| formula | space group | functional | result |
|---|---|---|---|
| C17H17ClO4 | P-1 | r2SCAN+rVV10 | electrons per atom (filled shells, C 2p) 2.7; band centre from the valence band top (filled shells, C 2p) -5.22 eV; electrons per atom (filled shells, H 1s) 0.6; band centre from the valence band top (filled shells, H 1s) -5.57 eV; electrons per atom (filled shells, O 2p) 4.4; band centre from the valence band top (filled shells, O 2p) -4.89 eV |
| monoclinic Ta2PtS6 | C2/m, monoclinic | r2SCAN+rVV10 | unscreened plasma energy of free electrons 1.83 eV; least unscreened plasma energy over polarisations 0.19 eV; lowest plasmon 22.12 eV; sunlight absorbed by an opaque piece 67 %; daylight through a 10 nm film 51 %; width of hyperbolic range 0.18 eV |
| Ca3Cd3PdO8 | R-3m | r2SCAN meta-GGA | electrons per atom (filled shells, Cd 4d) 9.9; band centre from the valence band top (filled shells, Cd 4d) -6.66 eV; electrons per atom (filled shells, Pd 4d) 7.9; band centre from the valence band top (filled shells, Pd 4d) -3.37 eV; electrons per atom (filled shells, O 2p) 5.2; band centre from the valence band top (filled shells, O 2p) -2.08 eV |
| TlScSb2O8 | Cmmm | r2SCAN shifted to the HSE06 gap | refractive index at 589 nm (along a) 2.09; refractive index at 589 nm (along b) 2.02; refractive index at 589 nm (along c) 2.15 |
| tetragonal PdInGa4 | I4/mcm, tetragonal | r2SCAN meta-GGA | quadrupole coupling size (In) 274 MHz; highest NQR line (In) 45.6 MHz; field gradient Vzz (Ga) 2.56 ×10²¹ V/m²; field gradient's asymmetry (Ga) 0.33; quadrupole coupling size (Ga) 10.6 MHz; highest NQR line (Ga) 5.40 MHz |
| tetragonal Ni3CuAl4 | P4/mmm, tetragonal | r2SCAN meta-GGA | resistivity times mean free path along worst axis 11.1 ×10⁻¹⁶ Ω m² |
| triclinic WNBr3 | P-1, triclinic | r2SCAN+rVV10 | hole mass (at 13° from b) 2.2 m_e; hole mass (at 22° from [011]) 7.6 m_e; hole mass (at 10° from the normal to the bc plane) 12 m_e |
| BaBi4O6Br2 | I4/mmm | r2SCAN+rVV10 | bulk over shear modulus 1.64; longitudinal sound speed 3.27 km/s; transverse sound speed 1.90 km/s; mean sound speed 2.11 km/s; Debye temperature 233 K; minimum lattice thermal conductivity 0.54 W/(m K) |
| hexagonal Ni6Ge2B | P-62m, hexagonal | r2SCAN meta-GGA | unscreened plasma energy of free electrons 4.16 eV; least unscreened plasma energy over polarisations 3.71 eV; lowest plasmon 15.87 eV; sunlight absorbed by an opaque piece 45 %; daylight through a 10 nm film 23 %; width of hyperbolic range 0.00 eV |
| tetragonal MnCuAs | P4/nmm, tetragonal | r2SCAN meta-GGA | plasma frequency 2.13 eV; rms Fermi velocity 4.58 ×10⁵ m/s; resistivity times mean free path 51.4 ×10⁻¹⁶ Ω m²; lowest plasma frequency 0.89 eV; highest plasma frequency 2.54 eV; resistivity times mean free path along best axis 36.7 ×10⁻¹⁶ Ω m² |
| orthorhombic KAg2Cd2F7 | Imm2, orthorhombic | r2SCAN meta-GGA | mean electron effective mass 0.60 m_e |
| monoclinic Ba3Mn2TaO9 | C2/m, monoclinic | r2SCAN+U | net magnetic moment 0.0 μB/atom |